Mg2Pb3 (R-3m)
functional: DFT-LDA
density of states within about 0.2 eV of the Fermi energy: 0.476 states/eV per atom